| crystal | system | theory | Ge(central)–Ge(leaving) bond length [Å] | imag. freq. (abs. value) [cm-1] | Ge-O distance (forming bond) [Å] | angle θ between the incipient bond and the bond to the leaving group (LG) [°] |
|---|---|---|---|---|---|---|
| first transition state in the aqueous cleavage of the Ge-Ge bond of Ge(SiH3)2(OH)-GeH3 (a cluster model of SiGe) by water | 3 further explicit waters, in pure water, associative path; at this point: Ge-O forms and H transfer | B3LYP-D4/C-PCM | 2.588 | 482 | 1.974 | 87 |